When a surface W atom (bonded to 10 W, and to O of the adsorbate; level with the adsorbate-free surface's top heavy atom) beside the adsorbed product of the step MoO2Cl2 → MoO2Cl* + Cl* on adsorbate-free W (110) facet (areal coverage of 0.88 per square nanometer) is calculated with RPBE ΔSCF on r2SCAN+rVV10 geometries (remark: its lab check passed, but had no case like this; the product may have lower forms), the W 4f7/2 core-electron binding energy (CEBE) from EF on a scale anchored to one measured line is 31.21 eV and the W 4f7/2 binding energy shift relative to the substrate peak is -0.18 eV. When a W atom (bonded to 2 O at 2.13 to 2.17 Å and 8 W at 2.63 to 3.25 Å; in the electrode's outer plane) in a stack of monoclinic-phase HfO2(010) capacitor with W(110) electrodes and 5.6 excess O atoms per nm² is calculated with LAK ΔSCF on r2SCAN geometries (remark: atoms' shifts narrowly missed their lab check; one small model of the interface), the BE(W 4f7/2) from the Fermi level after calibration against a single measured line is 31.64 eV and the ΔEB(W 4f) relative to the mean line inside the electrode is 0.48 eV.